Simulation summary

- GaPt2Sc (P4/mmm, tetragonal): PBEsol+SOC mean density of states in a window of roughly ±0.2 eV centred on E_F 0.373 states/eV per atom
- CdAuSb (P2_13, cubic): PET-MAD-S 1.6 (machine-learned potential) (remark: without LO-TO splitting) ω_max(Γ) 145 cm-1
- ZrIn2I6 (R-3, rhombohedral): PBEsol (remark: doubtful: it includes the strain energy of another functional's geometry) enthalpy of formation -0.93 eV/atom
- In2Al3Y3N8 (P2/m, monoclinic), fixed Y3Sc3In2N8 cell: DD-RSH-CAM computed smallest direct gap 2.588 eV
- AgFr2Cl6 (Fm-3m, cubic), external pressure of 3 GPa: HSE06 computed band gap 0.00 eV
- Sn4MgTe5 (I4/m, tetragonal): HSE06 V/N 31.0 Å^3/atom
- CdPb4SeTe4 (I4/mmm, tetragonal): PBEsol computed smallest direct gap 0.780 eV
- ScYCs2Te4 (P-3m1, trigonal): SevenNet-l3i5 (machine-learned potential) (remark: without LO-TO splitting) ω_max(Γ) 214 cm-1
- Y2Ba2O4IBr (P4mm, tetragonal): r²SCAN enthalpy of formation -3.11 eV/atom
- CH7N7O4 (Pc, monoclinic), -3% biaxial strain in (001), no Poisson relaxation: rVV10 (remark: doubtful) m_h* (harmonic average over directions) 4.049 m0
- Sc2AsSb (R-3m): PBEsol longitudinal sound speed in the polycrystalline material 5.103 km s⁻¹, transverse wave speed c_T in a polycrystalline solid 2.860 km s⁻¹, θ_D from elastic constants 337.8 K
- RhNi7 (Fm-3m): RPA@PBEsol (remark: doubtful: it includes the strain energy of another functional's geometry) enthalpy of formation 0.00 eV/atom